Q: What does r²SCAN give for LiAgTe2F10 in No. 5?
A: The electronic permittivity by r2SCAN is 2.38.

Task: estimate the r²SCAN result for LiRhS2 in No. 164.
Answer: electronic permittivity by r2SCAN 11.70

Task: estimate the r²SCAN result for CsSbCl6 in No. 166.
Answer: electronic permittivity by r2SCAN 3.00

Task: estimate the r²SCAN result for NaAuCO3 in P63/mcm.
Answer: electronic permittivity by r2SCAN 2.70

Task: estimate the r²SCAN result for LiTl2ScCl6 in Fm-3m.
Answer: electronic permittivity by r2SCAN 3.76

Task: estimate the r²SCAN result for YCu3Se3 in R-3.
Answer: electronic permittivity by r2SCAN 9.80

Task: estimate the r²SCAN result for RbKBi2O4 in No. 5.
Answer: electronic permittivity by r2SCAN 3.81

Q: What does r²SCAN give for Sr3SnSe4 in Cmc21?
A: The electronic permittivity by r2SCAN is 7.19.

Task: estimate the r²SCAN result for BeSnF4 in No. 85.
Answer: electronic permittivity by r2SCAN 2.75

Task: estimate the r²SCAN result for IrTeBr in No. 156.
Answer: electronic permittivity by r2SCAN 9.13

Task: estimate the r²SCAN result for MgB2C2 in No. 58.
Answer: electronic permittivity by r2SCAN 7.70

Q: What does r²SCAN give for Cs3CdBr5 in No. 140?
A: The electronic permittivity by r2SCAN is 2.90.

Q: What does r²SCAN give for Na3BiO3 in No. 217?
A: The electronic permittivity by r2SCAN is 3.33.

Task: estimate the r²SCAN result for Rb3TaS4 in No. 217.
Answer: electronic permittivity by r2SCAN 3.47

Q: What does r²SCAN give for La2SiO4(CN2) in No. 14?
A: The electronic permittivity by r2SCAN is 3.88.

Q: What does r²SCAN give for InSnGeTe in No. 164?
A: The electronic permittivity by r2SCAN is 13.28.

Q: What does r²SCAN give for orthorhombic CaTiO3 in No. 62?
A: The electronic permittivity by r2SCAN is 5.64.
When it is measured, the electronic permittivity is 6 (square of refractive index).

Q: What does r²SCAN give for delafossite AgScO2 in No. 166?
A: The electronic permittivity by r2SCAN is 5.38.

Task: estimate the r²SCAN result for YBiCl6 in No. 147.
Answer: electronic permittivity by r2SCAN 4.46

Q: What does r²SCAN give for normal spinel Mg2TiO4 in No. 227?
A: The electronic permittivity by r2SCAN is 3.54.

Q: What does r²SCAN give for Cs2HfO3 in No. 63?
A: The electronic permittivity by r2SCAN is 3.33.

Q: What does r²SCAN give for Sr2Th3Pa2O13 in No. 166?
A: The electronic permittivity by r2SCAN is 4.52.

Q: What does r²SCAN give for K3Au3P2 in No. 166?
A: The electronic permittivity by r2SCAN is 7.90.

Q: What does r²SCAN give for Rb2GeBr6 in Fm-3m?
A: The electronic permittivity by r2SCAN is 3.60.